crystal  system  functional  remark  result
aqueous cleavage of the As-O bond of As(OH)2-OAs(OH)2 (a cluster model of the native oxide of a III-V compound of As) by water  associative route in pure H₂O, 3 explicit waters in addition to the reactants  PBE0-D3(BJ)/SMD//B3LYP-D4  this method missed its lab check  Gibbs free energy of the reactant complex relative to the separated reactants at 25 °C 10.7 kJ/mol; free energy ΔG of the reaction intermediate referenced to infinitely separated reactants (adduct, 25 °C) 77.7 kJ/mol; Gibbs free energy change from the separated reactants to the product complex at 25 °C 5.5 kJ/mol
the aqueous cleavage of the Si-O bond of Si(C2H5)(OH)2-OSiH3 (a cluster model of a low-k film or a silane's monolayer) by F⁻  3 further explicit waters, etchant at 1 mol/L, associative path  LC-ωPBE-D3(BJ)/SMD//B3LYP-D4  this method missed its lab check  Gibbs free energy of the reactant complex relative to the separated reactants at 25 °C 29.0 kJ/mol; ΔG of TS1 for Si-F bond formation at 25 °C with respect to the separate reactants 68.7 kJ/mol; free energy ΔG of the reaction intermediate referenced to infinitely separated reactants (adduct, 25 °C) 56.6 kJ/mol; ΔG‡(TS2) with respect to the separated reactants for Si–O bond scission at 25 °C 78.8 kJ/mol; Gibbs free energy change from the separated reactants to the product complex at 25 °C 44.7 kJ/mol
aqueous cleavage of the Si-O bond of Si(C2H5)(OH)2-OSiH3 (a cluster model of a low-k film or a silane's monolayer) by HF with H3O⁺  microsolvated by 3 additional H2O, c(preassociated etchant) = 1 mol/L, associative path  r²SCAN-D4/SMD//B3LYP-D4  this method missed its lab check  Gibbs free energy of the reactant complex relative to the separated reactants at 25 °C 12.7 kJ/mol; Gibbs energy change at 25 °C on going from the separated reactants to transition state 1 (Si-F formation accompanied by 3 H transfers) 60.6 kJ/mol; ΔG for forming the first intermediate, an adduct, from the separate reactants at 25 °C 30.9 kJ/mol; ΔG‡(TS2, H transfer) measured from the separated reactants at 25 °C 53.0 kJ/mol; ΔG of the second intermediate vs. separated reactants (adduct, 25 °C) 46.4 kJ/mol; Gibbs free energy change from the isolated reactants to the third transition state (coupled Si-O cleavage and H transfer) at 25 °C 51.5 kJ/mol
the aqueous cleavage of the Ge-H bond of Ge(SiH3)2(OH)-H (a cluster model of SiGe) by F⁻  3 further explicit waters, etchant at 1 mol/L, associative path  r²SCAN-D4/SMD//B3LYP-D4  this method missed its lab check  Gibbs free energy of the reactant complex relative to the separated reactants at 25 °C 20.3 kJ/mol; free energy ΔG of the reaction intermediate referenced to infinitely separated reactants (adduct, 25 °C) 41.3 kJ/mol; ΔG(TS2) vs. separated reactants (Ge-H breaks, 2 H transfers, 25 °C) 121.8 kJ/mol; Gibbs free energy change from the separated reactants to the product complex at 25 °C 24.5 kJ/mol
Si–C bond-breaking reaction of Si(OH)3-C(SiH3)3 (a cluster modeling SiC or SiCO) with OH⁻ in water  microsolvated by 3 extra waters, 1 mol/L etchant, associative route  ωB97M-V/C-PCM//B3LYP-D4  this method missed its lab check  Gibbs free energy of the reactant complex relative to the separated reactants at 25 °C -23.9 kJ/mol; ΔG of TS1 for Si-O bond formation at 25 °C with respect to the separate reactants 33.0 kJ/mol; free energy ΔG of the reaction intermediate referenced to infinitely separated reactants (adduct, 25 °C) 12.5 kJ/mol; ΔG‡(TS2) with respect to the separated reactants for Si–C scission with H transfer at 25 °C 38.3 kJ/mol; Gibbs free energy change from the separated reactants to the product complex at 25 °C -77.9 kJ/mol
neutral aqueous hydrolysis of SiH2F-H at the Si–H bond  associative route in pure H₂O, 3 explicit waters in addition to the reactants  DLPNO-CCSD(T)/CBS//B3LYP-D4 plus ωB97M-V/SMD solvation  this method missed its lab check  Gibbs free energy of the reactant complex relative to the separated reactants at 25 °C 23.2 kJ/mol; ΔG for forming the first intermediate, an adduct, from the separate reactants at 25 °C 21.7 kJ/mol; ΔG of the second intermediate vs. separated reactants (adduct, 25 °C) 79.8 kJ/mol; Gibbs energy of the third transition state relative to the separated reactants (Si-H breaks and H transfer, 25 °C) 83.7 kJ/mol; Gibbs free energy change from the separated reactants to the product complex at 25 °C -69.0 kJ/mol
aqueous cleavage of the Si-F bond of Si(OSiH3)2(OH)-F (a cluster model of fluorinated SiO2) by OH⁻  microsolvated by 3 extra waters, 1 mol/L etchant, associative route  r²SCAN-D4/SMD//B3LYP-D4  this method missed its lab check  Gibbs free energy of the reactant complex relative to the separated reactants at 25 °C -30.4 kJ/mol; Gibbs energy change at 25 °C on going from the separated reactants to transition state 1 (Si-O formation accompanied by 2 H transfers) 26.6 kJ/mol; free energy ΔG of the reaction intermediate referenced to infinitely separated reactants (adduct, 25 °C) -23.2 kJ/mol; ΔG‡(TS2) with respect to the separated reactants for Si–F bond scission at 25 °C -16.2 kJ/mol; Gibbs free energy change from the separated reactants to the product complex at 25 °C -38.9 kJ/mol
Si–O bond-breaking reaction in the etching of SiO2 by aqueous HF2⁻ with NH4⁺, modeled by the Si(OH)3-OSi(OH)3 cluster  microsolvated by 3 additional H2O, c(preassociated etchant) = 1 mol/L, associative path  r²SCAN-D4/SMD//B3LYP-D4  this method missed its lab check  Gibbs free energy of the reactant complex relative to the separated reactants at 25 °C -11.8 kJ/mol; ΔG of TS1 for Si-F bond formation at 25 °C with respect to the separate reactants 33.2 kJ/mol; ΔG for forming the first intermediate, an adduct, from the separate reactants at 25 °C 11.4 kJ/mol; ΔG of the second intermediate vs. separated reactants (adduct, 25 °C) 23.7 kJ/mol; Gibbs free energy of TS3 (Si-O bond cleavage) relative to the separated reactants at 25 °C 28.1 kJ/mol; Gibbs free energy change from the separated reactants to the product complex at 25 °C -7.8 kJ/mol
Si–C cleavage reaction Si(OH)3–CH3 + H2O in aqueous solution (ethylenediamine-assisted, cluster model of low-k OSG)  microsolvated by 3 extra waters, 1 mol/L etchant, associative route  PBE0-D3(BJ)/SMD//B3LYP-D4  this method missed its lab check  Gibbs free energy of the reactant complex relative to the separated reactants at 25 °C 3.4 kJ/mol; Gibbs energy of activation for TS1 measured from the separated reactants (Si-O formation and H transfer, 25 °C) 58.9 kJ/mol; free energy ΔG of the reaction intermediate referenced to infinitely separated reactants (adduct, 25 °C) 55.3 kJ/mol; ΔG‡(TS2) with respect to the separated reactants for Si–C scission with H transfer at 25 °C 151.0 kJ/mol; Gibbs free energy change from the separated reactants to the product complex at 25 °C -86.9 kJ/mol
splitting of the silicon–hydrogen bond of Si(GeH3)2(SiH3)–H (a cluster mimicking SiGe) by the HF2⁻ anion in water  microsolvated by 3 extra waters, 1 mol/L etchant, associative route  ωB97M-V/SMD//B3LYP-D4  this method missed its lab check  Gibbs free energy of the reactant complex relative to the separated reactants at 25 °C 31.1 kJ/mol; Gibbs energy change at 25 °C on going from the separated reactants to transition state 1 (Si-F formation accompanied by 2 H transfers) 65.4 kJ/mol; free energy ΔG of the reaction intermediate referenced to infinitely separated reactants (adduct, 25 °C) 59.9 kJ/mol; free energy of the Si–H cleavage/H-transfer transition state TS2 at 25 °C relative to the reactants at infinite separation 86.6 kJ/mol; Gibbs free energy change from the separated reactants to the product complex at 25 °C -37.6 kJ/mol
OH⁻-mediated Ga–N bond scission in the GaN model cluster Ga(OH)2(H2O)-NHGa(OH)2(H2O) in water  3 additional explicit water molecules, 1 M etchant, hydrolysis  r²SCAN-D4/SMD//B3LYP-D4  this method missed its lab check; includes the metal's uptake of water; the metal may hold too few waters; forms with a further bridge, which can be much lower, were left out  Gibbs free energy of the reactant complex relative to the separated reactants at 25 °C -57.1 kJ/mol; free energy barrier to Ga–N bond breaking measured from the isolated reactants at 25 °C 3.3 kJ/mol; Gibbs free energy change from the separated reactants to the product complex at 25 °C -63.8 kJ/mol
Si–H bond cleavage in the silicon cluster model Si(SiH3)2(OH)-H by HF2⁻ in aqueous solution  microsolvated by 3 extra waters, 1 mol/L etchant, associative route  r²SCAN-D4/SMD//B3LYP-D4  this method missed its lab check  Gibbs free energy of the reactant complex relative to the separated reactants at 25 °C 11.5 kJ/mol; ΔG of TS1 for Si-F bond formation at 25 °C with respect to the separate reactants 47.4 kJ/mol; free energy ΔG of the reaction intermediate referenced to infinitely separated reactants (adduct, 25 °C) 35.2 kJ/mol; free energy of the Si–H cleavage/H-transfer transition state TS2 at 25 °C relative to the reactants at infinite separation 38.5 kJ/mol; Gibbs free energy change from the separated reactants to the product complex at 25 °C -64.8 kJ/mol
aqueous reaction in which the ClO⁻ anion oxidizes the germanium–silicon bond of the SiGe model cluster Ge(SiH3)(OH)2-SiH3  microsolvated by 3 additional H2O, c(etchant) = 1 mol/L, oxidation in multiple steps  PBE0-D3(BJ)/SMD//B3LYP-D4  this method missed its lab check  Gibbs free energy of the reactant complex relative to the separated reactants at 25 °C 15.9 kJ/mol; ΔG of TS1 for Si-O bond formation at 25 °C with respect to the separate reactants 37.3 kJ/mol; free energy of the intermediate before bond cleavage with respect to the isolated reactants at 25 °C 32.1 kJ/mol; Gibbs energy of the second transition state relative to the separated reactants (Ge-O forms, Ge-Si breaks and O-Cl breaks, 25 °C) 32.5 kJ/mol; Gibbs free energy change from the separated reactants to the product complex at 25 °C -404.3 kJ/mol
the aqueous cleavage of the Ge-F bond of [GeF4-F]⁻ by OH⁻  3 further explicit waters, etchant at 1 mol/L, associative path  DLPNO-CCSD(T)/CBS//B3LYP-D4 plus ωB97M-V/SMD solvation  this method missed its lab check; continuum solvation is poor at so high a charge  Gibbs free energy of the reactant complex relative to the separated reactants at 25 °C 38.5 kJ/mol; Gibbs energy of activation for TS1 measured from the separated reactants (Ge-O formation and H transfer, 25 °C) 45.4 kJ/mol; free energy ΔG of the reaction intermediate referenced to infinitely separated reactants (adduct, 25 °C) -64.9 kJ/mol; ΔG‡(TS2) with respect to the separated reactants for Ge–F bond scission at 25 °C -9.6 kJ/mol; Gibbs free energy change from the separated reactants to the product complex at 25 °C -39.5 kJ/mol
wet-etch step in which aqueous F⁻ breaks the Hf-N bond of Hf(OH)3-NHHf(OH)3 (a surface cluster model of surface-oxidized hafnium nitride)  3 extra explicit H2O, [etchant] = 1 M, incoming ligand coordinates to the metal first  ωB97M-V/SMD//B3LYP-D4  this method missed its lab check; includes the metal's uptake of water; the metal may hold too few waters; forms with a further bridge, which can be much lower, were left out  Gibbs free energy of the reactant complex relative to the separated reactants at 25 °C -133.8 kJ/mol; Gibbs energy of activation for TS1 measured from the separated reactants (Hf-F formation and H transfer, 25 °C) -125.9 kJ/mol; ΔG(INT) relative to isolated reactants (bond unbroken, new metal-bound group other than H₂O, T = 25 °C) -198.4 kJ/mol; ΔG‡(TS2) with respect to the separated reactants for Hf–N bond scission at 25 °C -111.5 kJ/mol; Gibbs free energy change from the separated reactants to the product complex at 25 °C -221.7 kJ/mol
the aqueous cleavage of the Si-N bond of Si(NHSiH3)2(OH)-NHSiH3 (a cluster model of silicon nitride) by HF2⁻ with NH4⁺  3 further explicit waters, etchant at 1 mol/L, its parts already together, associative path  ωB97M-V/SMD//B3LYP-D4  this method missed its lab check  Gibbs free energy of the reactant complex relative to the separated reactants at 25 °C 38.1 kJ/mol; ΔG of TS1 for Si-F bond formation at 25 °C with respect to the separate reactants 57.2 kJ/mol; free energy ΔG of the reaction intermediate referenced to infinitely separated reactants (adduct, 25 °C) -0.4 kJ/mol; ΔG‡(TS2) with respect to the separated reactants for Si–N bond scission at 25 °C 7.9 kJ/mol; Gibbs free energy change from the separated reactants to the product complex at 25 °C -33.8 kJ/mol
aqueous oxidation of the Ge-Ge bond of Ge(GeH3)(OH)2-GeH3 (a cluster model of germanium) by peracetic acid with HF  microsolvated by 3 additional waters, 1 M etchant with its components preassociated, oxidation via a stepwise route  r²SCAN-D4/SMD//B3LYP-D4  this method missed its lab check  Gibbs free energy of the reactant complex relative to the separated reactants at 25 °C 1.7 kJ/mol; free energy ΔG of the reaction intermediate referenced to infinitely separated reactants (adduct, 25 °C) 17.6 kJ/mol; Gibbs energy of the second transition state relative to the separated reactants (2 Ge-O bonds form, Ge-Ge breaks and O-O breaks, 25 °C) 43.6 kJ/mol; Gibbs free energy change from the separated reactants to the product complex at 25 °C -363.7 kJ/mol
aqueous-phase H2O2 oxidation of the SiF3-SiH3 cluster model of Si at its Si-Si bond  microsolvated by 3 additional H2O, c(etchant) = 1 mol/L, oxidation in multiple steps  ωB97M-V/C-PCM//B3LYP-D4  this method missed its lab check  Gibbs free energy of the reactant complex relative to the separated reactants at 25 °C 26.6 kJ/mol; ΔG of TS1 for Si-O bond formation at 25 °C with respect to the separate reactants 34.3 kJ/mol; ΔG for forming the first intermediate, an adduct, from the separate reactants at 25 °C 32.8 kJ/mol; ΔG of the second intermediate vs. separated reactants (adduct, 25 °C) 40.5 kJ/mol; Gibbs energy of the third transition state relative to the separated reactants (Si-O forms, Si-Si breaks, O-O breaks and H transfer, 25 °C) 73.1 kJ/mol; Gibbs free energy change from the separated reactants to the product complex at 25 °C -516.1 kJ/mol
SiF3-N(SiH3)2 + HF reaction in water (Si–N bond breaking, silicon nitride cluster model)  microsolvated by 3 extra waters, 1 mol/L etchant, associative route  r²SCAN-D4/SMD//B3LYP-D4  this method missed its lab check  Gibbs free energy of the reactant complex relative to the separated reactants at 25 °C 30.2 kJ/mol; Gibbs energy change at 25 °C on going from the separated reactants to transition state 1 (Si-F formation accompanied by 2 H transfers) 30.6 kJ/mol; ΔG for forming the first intermediate, an adduct, from the separate reactants at 25 °C -4.1 kJ/mol; ΔG‡(TS2, H transfer) measured from the separated reactants at 25 °C 14.9 kJ/mol; ΔG of the second intermediate vs. separated reactants (adduct, 25 °C) 0.5 kJ/mol; free energy of the Si–O bond-forming transition state TS3 relative to the isolated reactants at 25 °C 15.5 kJ/mol
the aqueous cleavage of the Si-O bond of Si(OH)2F-OSiH3 (a cluster model of SiO2) by water (helped by H3PO4)  3 further explicit waters, etchant at 1 mol/L, associative path  r²SCAN-D4/SMD//B3LYP-D4  this method missed its lab check  Gibbs free energy of the reactant complex relative to the separated reactants at 25 °C 15.1 kJ/mol; ΔG of TS1 for Si-O bond formation at 25 °C with respect to the separate reactants 47.9 kJ/mol; ΔG for forming the first intermediate, an adduct, from the separate reactants at 25 °C 42.4 kJ/mol; ΔG‡(TS2, H transfer) measured from the separated reactants at 25 °C 36.4 kJ/mol; ΔG of the second intermediate vs. separated reactants (adduct, 25 °C) 39.2 kJ/mol; G_rel of the 3rd TS (H transfer, T = 25 °C, zero at separated reactants) 39.1 kJ/mol
aqueous cleavage of the Si-H bond of Si(SiH3)(PH2)(OH)-H (a cluster model of silicon with phosphorus) by HF  microsolvated by 3 extra waters, 1 mol/L etchant, associative route  r²SCAN-D4/SMD//B3LYP-D4  this method missed its lab check  Gibbs free energy of the reactant complex relative to the separated reactants at 25 °C 19.2 kJ/mol; free energy ΔG of the reaction intermediate referenced to infinitely separated reactants (adduct, 25 °C) 46.2 kJ/mol; free energy of the Si–H cleavage/H-transfer transition state TS2 at 25 °C relative to the reactants at infinite separation 45.9 kJ/mol; Gibbs free energy change from the separated reactants to the product complex at 25 °C -79.4 kJ/mol
the aqueous cleavage of the Si-N bond of SiF3-N(SiH3)2 (a cluster model of silicon nitride) by H3PO4  3 further explicit waters, etchant at 1 mol/L, associative path  ωB97M-V/C-PCM//B3LYP-D4  this method missed its lab check  Gibbs free energy of the reactant complex relative to the separated reactants at 25 °C 26.3 kJ/mol; ΔG of TS1 for Si-O bond formation at 25 °C with respect to the separate reactants 27.6 kJ/mol; ΔG for forming the first intermediate, an adduct, from the separate reactants at 25 °C 24.1 kJ/mol; ΔG‡(TS2, H transfer) measured from the separated reactants at 25 °C 47.8 kJ/mol; ΔG of the second intermediate vs. separated reactants (adduct, 25 °C) 19.2 kJ/mol; Gibbs free energy of TS3 (Si-N bond cleavage) relative to the separated reactants at 25 °C 31.0 kJ/mol
the aqueous cleavage of the Si-O bond of Si(CH3)3-OSiH3 (a cluster model of a low-k organosilicate) by HF2⁻ with NH4⁺  3 further explicit waters, etchant at 1 mol/L, its parts already together, direct path with no adduct  ωB97M-V/C-PCM//B3LYP-D4  this method missed its lab check  Gibbs free energy of the reactant complex relative to the separated reactants at 25 °C 39.2 kJ/mol; transition-state free energy relative to infinitely separated reactants at 25 °C (Si–F bond forms as Si–O bond breaks, with H transfer) 87.7 kJ/mol; Gibbs free energy change from the separated reactants to the product complex at 25 °C 34.0 kJ/mol
the aqueous cleavage of the Si-Si bond of Si(OH)-Si under the dimer of a nine-atom cage cut from Si(100) and capped with H (a cluster model of silicon) by HF  3 further explicit waters, etchant at 1 mol/L, associative path  PBE0-D3(BJ)/SMD//B3LYP-D4  this method missed its lab check  Gibbs free energy of the reactant complex relative to the separated reactants at 25 °C 13.0 kJ/mol; ΔG for forming the first intermediate, an adduct, from the separate reactants at 25 °C 55.5 kJ/mol; free energy of the second transition state (Si–Si bond breaking) with respect to the isolated reactants at 25 °C 78.4 kJ/mol; Gibbs free energy of the second intermediate (bond cleaved, new group on the central atom) relative to the separated reactants at 25 °C 68.1 kJ/mol; relative free energy of TS3 (2 H transfers, 25 °C, isolated reactants = 0) 66.2 kJ/mol; Gibbs free energy change from the separated reactants to the product complex at 25 °C -60.3 kJ/mol
water-only wet etch step on an oxidized Sn nitride surface (cluster Sn(OH)3-NHSn(OH)3, Sn-N bond hydrolyzed)  extra explicit H2O: 3, medium: pure water, reaction: hydrolysis  ωB97M-V/SMD//B3LYP-D4  this method missed its lab check; includes the metal's uptake of water; the metal may hold too few waters; forms with a further bridge, which can be much lower, were left out  Gibbs free energy of the reactant complex relative to the separated reactants at 25 °C -88.9 kJ/mol; free energy barrier to Sn–N bond breaking measured from the isolated reactants at 25 °C -38.2 kJ/mol; Gibbs free energy change from the separated reactants to the product complex at 25 °C -90.6 kJ/mol
the aqueous cleavage of the Si-C bond of SiF-CH2 at a corner of the cage Si4(CH2)6, whose other corners bear H (a cluster model of SiC) by F⁻  3 further explicit waters, etchant at 1 mol/L, associative path  PBE0-D3(BJ)/SMD//B3LYP-D4  this method missed its lab check  Gibbs free energy of the reactant complex relative to the separated reactants at 25 °C 34.9 kJ/mol; ΔG of TS1 for Si-F bond formation at 25 °C with respect to the separate reactants 102.7 kJ/mol; free energy ΔG of the reaction intermediate referenced to infinitely separated reactants (adduct, 25 °C) 98.6 kJ/mol; free energy of the second transition state (Si–C bond breaking, 2 hydrogen transfers) with respect to the isolated reactants at 25 °C 169.3 kJ/mol; Gibbs free energy change from the separated reactants to the product complex at 25 °C -10.2 kJ/mol
the aqueous cleavage of the Ge-O bond of Ge(OH)3-OH by H3PO4  3 further explicit waters, etchant at 1 mol/L, associative path  ωB97M-V/SMD//B3LYP-D4  this method missed its lab check  Gibbs free energy of the reactant complex relative to the separated reactants at 25 °C 15.3 kJ/mol; Gibbs energy of activation for TS1 measured from the separated reactants (Ge-O formation and H transfer, 25 °C) 38.7 kJ/mol; ΔG for forming the first intermediate, an adduct, from the separate reactants at 25 °C 28.5 kJ/mol; ΔG of the second intermediate vs. separated reactants (adduct, 25 °C) 26.4 kJ/mol; ΔG‡(TS2) with respect to the separated reactants for Ge–O bond scission at 25 °C 27.6 kJ/mol; Gibbs free energy change from the separated reactants to the product complex at 25 °C 12.7 kJ/mol
aqueous Si–F bond cleavage in Si(OH)3-F by H2O with the assistance of HF  microsolvated by 3 extra waters, 1 mol/L etchant, associative route  ωB97M-V/C-PCM//B3LYP-D4  this method missed its lab check  Gibbs free energy of the reactant complex relative to the separated reactants at 25 °C 21.0 kJ/mol; Gibbs energy change at 25 °C on going from the separated reactants to transition state 1 (Si-O formation accompanied by 3 H transfers) 70.0 kJ/mol; free energy ΔG of the reaction intermediate referenced to infinitely separated reactants (adduct, 25 °C) 58.6 kJ/mol; Gibbs free energy of TS2 (Si–F bond cleavage with H transfer) relative to the separated reactants at 25 °C 85.2 kJ/mol; Gibbs free energy change from the separated reactants to the product complex at 25 °C 41.8 kJ/mol
NH3-aided aqueous reaction of water with the SiGe model cluster Ge(SiH3)(OH)2-SiH3 that breaks the Ge–Si bond  microsolvated by 3 extra waters, 1 mol/L etchant, associative route  LC-ωPBE-D3(BJ)/SMD//B3LYP-D4  this method missed its lab check  Gibbs free energy of the reactant complex relative to the separated reactants at 25 °C 15.4 kJ/mol; ΔG for forming the first intermediate, an adduct, from the separate reactants at 25 °C 52.3 kJ/mol; Gibbs free energy of the second intermediate (bond cleaved, new group on the central atom) relative to the separated reactants at 25 °C 115.9 kJ/mol; G_rel of the 3rd TS (H transfer, T = 25 °C, zero at separated reactants) 117.7 kJ/mol; Gibbs free energy change from the separated reactants to the product complex at 25 °C -5.4 kJ/mol
OH⁻-mediated Si–Ge bond scission in the SiGe model cluster SiH3-GeH3 in water  microsolvated by 3 extra waters, 1 mol/L etchant, associative route  DLPNO-CCSD(T)/CBS//B3LYP-D4 plus ωB97M-V/SMD solvation  this method missed its lab check  Gibbs free energy of the reactant complex relative to the separated reactants at 25 °C 33.2 kJ/mol; ΔG of TS1 for Si-O bond formation at 25 °C with respect to the separate reactants 58.2 kJ/mol; ΔG for forming the first intermediate, an adduct, from the separate reactants at 25 °C 20.0 kJ/mol; Gibbs free energy of the second intermediate (bond cleaved, new group on the central atom) relative to the separated reactants at 25 °C 7.3 kJ/mol; G_rel of the 3rd TS (H transfer, T = 25 °C, zero at separated reactants) 15.0 kJ/mol; Gibbs free energy change from the separated reactants to the product complex at 25 °C -66.6 kJ/mol
aqueous-phase Cl2 oxidation of the Ge-H bond in the GeH(GeH3)2-H cluster model of Ge  3 further explicit waters, etchant at 1 mol/L  PBE0-D3(BJ)/SMD//B3LYP-D4  this method missed its lab check  Gibbs free energy of the reactant complex relative to the separated reactants at 25 °C 24.8 kJ/mol; Gibbs free energy change from the separated reactants to the product complex at 25 °C -278.4 kJ/mol
the aqueous cleavage of the Si-As bond of Si(OH)3-AsH2 (a cluster model of arsenic-doped silicon) by HF2⁻  3 further explicit waters, etchant at 1 mol/L, associative path  PBE0-D3(BJ)/SMD//B3LYP-D4  this method missed its lab check  Gibbs free energy of the reactant complex relative to the separated reactants at 25 °C 7.2 kJ/mol; ΔG of TS1 for Si-F bond formation at 25 °C with respect to the separate reactants 64.7 kJ/mol; ΔG for forming the first intermediate, an adduct, from the separate reactants at 25 °C 35.6 kJ/mol; Gibbs free energy of the second intermediate (bond cleaved, new group on the central atom) relative to the separated reactants at 25 °C 11.6 kJ/mol; Gibbs free energy change from the separated reactants to the product complex at 25 °C -72.6 kJ/mol